Cu<sub>2</sub>Te<sub>2</sub>Se [P-1] by r2SCAN meta-GGA → modulus of elasticity in shear 17 GPa, elastic modulus 44 GPa
V-phase AlSc<sub>2</sub>Si<sub>2</sub> by r2SCAN+rVV10 → modulus of elasticity in shear 82 GPa, elastic modulus 197 GPa